## dinickel silicide (Ni2Si) [Pnma], Y solute, element-rich limits at μi = μi(pure element) or where a vacancy formation energy reaches zero, other compounds neglected
RPBE on r²SCAN geometries results
remark: the same calculation in r2SCAN missed its lab check; this route is in doubt
activation energy for Ni-vacancy-mediated diffusion at equilibrium under Ni-rich conditions, referenced to the most stable site: 3.49 eV
Q (V_Ni mechanism, equilibrium, Si-rich, from the most stable site): 1.32 eV

## nickel monoaluminide (NiAl) [Pm-3m], Y solute, element-rich limits at μi = μi(pure element) or where a vacancy formation energy reaches zero, other compounds neglected
r2SCAN meta-GGA results
remark: this method missed its lab check; may not be converged with the cell's size; this route is in doubt
activation energy for Ni-vacancy-mediated diffusion at equilibrium under Ni-rich conditions, referenced to the most stable site: 6.36 eV
Q (V_Ni mechanism, equilibrium, Al-rich, from the most stable site): 3.18 eV